DFT results

SnSi4 (Cm), neutral Sn interstitial, 30-atom cell | vdW-DF-C09 | computed energy gap between occupied and unoccupied states: 0.000 eV
GeSi5C2 (R3m) | DFT (PBEsol) | electronic density of states near the Fermi level (within about 0.2 eV): 0.240 states/eV per atom
InS (P63/mmc, No. 194), isolated sheet, layer count 2 | DFT (PBE) | ionization potential: 5.93 eV
rhombohedral MoS2, isolated sheet, layer count 3 | PBE+D3(BJ) (remark: doubtful) | conduction band minimum below the vacuum level: 4.19 eV [observed: MoS2 (P63/mmc): electron affinity = 4 eV]
MoHfN2 (P-6m2, No. 187), neutral Mo_Hf, 32-site supercell, all Δμ = 0 relative to the elemental phases | DFT (PBEsol) (remark: doubtful) | formation energy: 3.13 eV
Ge2Si3C3Sn2 (R3m), (11-20) surface, 7.3 Å film | r2SCAN meta-GGA | conduction band minimum below the vacuum level: 4.34 eV
chalcopyrite ZnGeAs2, Si_As, 1-in-16 doping, with +3% equibiaxial strain parallel to (001) | vdW-DF-cx | computed energy gap between occupied and unoccupied states: 0.000 eV
AlCoNi (F-43m, No. 216) | DFT (PBE) | volume: 13.8 Å³ per atom